Computed values

Calculations on WMoCuAl5 (P4/mmm) with GGA-PBE yield an electronic DOS in a window of about ±0.4 eV centered on the Fermi energy of 0.160 states/eV per atom.

Calculations on I substituting for Te (next to 3 Hf) in HfZrS2Te2 (P3m1) (with 12.5% iodine) with PBE+D3(BJ) (remark: doubtful) yield an electronic DOS in a window of about ±0.4 eV centered on the Fermi energy of 0.284 states/eV per atom.

Calculations on Ge substituting for Sb (next to 1 B and 3 Ga) in GaBSb2 (R3m) (with 25% germanium) with LAK yield an electronic DOS in a window of about ±0.4 eV centered on the Fermi energy of 0.170 states/eV per atom.

With BLYP, we obtain for a neutral missing Pt atom in NiAs-type PtSn (P63/mmc) (supercell of 32 atoms) an electronic DOS in a window of about ±0.4 eV centered on the Fermi energy of 0.403 states/eV per atom.

With r²SCAN, we obtain for P substituting for N in delta-tungsten mononitride (P-6m2) (1-in-18 replacement) an electronic DOS in a window of about ±0.4 eV centered on the Fermi energy of 0.469 states/eV per atom.

Calculations on Al substituting for Ga in theta-CuGa2 (P4/mmm) (6.25% Al) with GGA-PBEsol yield an electronic DOS in a window of about ±0.4 eV centered on the Fermi energy of 0.258 states/eV per atom.

Calculations on CoAuSi4 (C2/m) (under -0.8% of biaxial strain in the (10-10) plane (on the ordered crystal's own axes)) with GGA-PBEsol yield an electronic DOS in a window of about ±0.4 eV centered on the Fermi energy of 0.350 states/eV per atom.

With GGA-PBEsol, we obtain for a neutral N interstitial in FeIr3 (Pm-3m) (supercell of 32 atoms) (remark: doubtful) an electronic DOS in a window of about ±0.4 eV centered on the Fermi energy of 1.148 states/eV per atom, a net spin magnetisation per cell of 3.755 Bohr magnetons and a max. atomic spin moment m_s of 0.538 Bohr magnetons.

With GGA-PBE, we obtain for a neutral N interstitial in beta-ZrSi (Cmcm) (24-atom cell) an electronic DOS in a window of about ±0.4 eV centered on the Fermi energy of 0.384 states/eV per atom.

With LDA, we obtain for a neutral missing Au atom in L12 Pd3Au (supercell of 32 atoms) (remark: doubtful) an electronic DOS in a window of about ±0.4 eV centered on the Fermi energy of 1.186 states/eV per atom.

With GGA-PBE, we obtain for C substituting for N (next to 5 Hf and 1 Ti) in HfTiN2 (P4/nmm) (with 6.25% carbon) an electronic DOS in a window of about ±0.4 eV centered on the Fermi energy of 0.379 states/eV per atom.

With GGA-PBEsol, we obtain for Pb substituting for Ge (next to 6 Ni and 2 Si) in PdNi7Ge4Si4 (Pm) (25% Pb) an electronic DOS in a window of about ±0.4 eV centered on the Fermi energy of 0.332 states/eV per atom.

With GGA-PBEsol, we obtain for a neutral missing Zr atom in ZrTi3N4 (Pm-3m) (supercell of 32 atoms) an electronic DOS in a window of about ±0.4 eV centered on the Fermi energy of 0.400 states/eV per atom.

Calculations on a neutral missing Nb atom in TiNbCN (R3m) (supercell of 28 atoms) with GGA-PBEsol yield an electronic DOS in a window of about ±0.4 eV centered on the Fermi energy of 0.286 states/eV per atom.

With revTPSS, we obtain for a neutral H interstitial in orthorhombic chromium monoboride (supercell of 24 atoms) an electronic DOS in a window of about ±0.4 eV centered on the Fermi energy of 0.650 states/eV per atom.

Calculations on Ga2AlN2P (P3m1) with GGA-PBE yield an electronic DOS in a window of about ±0.4 eV centered on the Fermi energy of 0.066 states/eV per atom.

With r2SCAN+rVV10, we obtain for a neutral missing S atom (next to 3 W) in WSnS2Se2 (P3m1) (supercell of 24 atoms) an electronic DOS in a window of about ±0.4 eV centered on the Fermi energy of 0.296 states/eV per atom.

Calculations on F substituting for O (site 3 of 4) in a sheet of copper gallium oxide (with 25% fluorine) with PBE+D3(BJ) yield an electronic DOS in a window of about ±0.4 eV centered on the Fermi energy of 0.272 states/eV per atom.

Calculations on a neutral Mo-on-Ti antisite in HfTiMo2Si4 (C2/m) (32-atom cell) with r²SCAN yield an electronic DOS in a window of about ±0.4 eV centered on the Fermi energy of 0.380 states/eV per atom.

Calculations on Pb substituting for Cr in WCr2P3 (P-6m2) (1-in-8 replacement) with r2SCAN+rVV10 yield an electronic DOS in a window of about ±0.4 eV centered on the Fermi energy of 0.509 states/eV per atom.

With r²SCAN, we obtain for vanadium substituting for Cr in CrMnSb2 (Pnnm) (with 25% vanadium) an electronic DOS in a window of about ±0.4 eV centered on the Fermi energy of 0.405 states/eV per atom, a net spin magnetisation per cell of 24.36 Bohr magnetons and a max. atomic spin moment m_s of 3.577 Bohr magnetons.

Calculations on As substituting for C (next to 3 Si and 1 Ta) in TaSiC2 (R3m) (1-in-14 replacement) with GGA-PBEsol yield an electronic DOS in a window of about ±0.4 eV centered on the Fermi energy of 0.316 states/eV per atom.

Calculations on Zr2TaNbN4 (Pmm2) with LAK yield an electronic DOS in a window of about ±0.4 eV centered on the Fermi energy of 0.329 states/eV per atom.

Calculations on Mo3ReS7Te (P3m1) with rVV10 yield an electronic DOS in a window of about ±0.4 eV centered on the Fermi energy of 0.192 states/eV per atom.

With GGA-PBEsol, we obtain for Si substituting for Ga (next to 4 Sb) in In2Ga4P3Sb3 (Pmm2) (1 in 8) an electronic DOS in a window of about ±0.4 eV centered on the Fermi energy of 0.152 states/eV per atom.

Calculations on a neutral missing Bi atom in TlBi2 (P6/mmm) (supercell of 36 atoms) with PBE+D3(BJ) yield an electronic DOS in a window of about ±0.4 eV centered on the Fermi energy of 0.434 states/eV per atom.

With LDA, we obtain for Sn substituting for Al (12-fold site) in La3Al11 (C2/m) (1 in 22) an electronic DOS in a window of about ±0.4 eV centered on the Fermi energy of 0.384 states/eV per atom.

Calculations on Fe substituting for Co in CoPtSi4 (R-3m) (1-in-4 replacement) with optB88-vdW yield an electronic DOS in a window of about ±0.4 eV centered on the Fermi energy of 0.265 states/eV per atom.

Calculations on As substituting for Se (next to 1 Hg and 5 Sn) in SnHgSeTe (Pm) (12.5% As doping, -1.6% biaxial strain in the (100) plane ({100} in the parent tetragonal cell)) with LDA (remark: doubtful: it relaxed to a cell whose proportions differ from the given one's by over 8%) yield an electronic DOS in a window of about ±0.4 eV centered on the Fermi energy of 0.372 states/eV per atom.

Calculations on HfNbSiGeO8 (I-4m2) with GGA-PBE yield an electronic DOS in a window of about ±0.4 eV centered on the Fermi energy of 0.324 states/eV per atom.

With r²SCAN, we obtain for Y substituting for Hf (next to 4 C and 2 N) in Hf4C3N (Pm-3m) (with 6.25% yttrium) an electronic DOS in a window of about ±0.4 eV centered on the Fermi energy of 0.165 states/eV per atom.

With optB88-vdW, we obtain for Zn substituting for Al (9-fold site) in Mn3Ir2Al3 (P-6m2) (with 8.33% zinc) an electronic DOS in a window of about ±0.4 eV centered on the Fermi energy of 0.543 states/eV per atom, a net spin magnetisation per cell of 40.97 Bohr magnetons and a max. atomic spin moment m_s of 3.401 Bohr magnetons.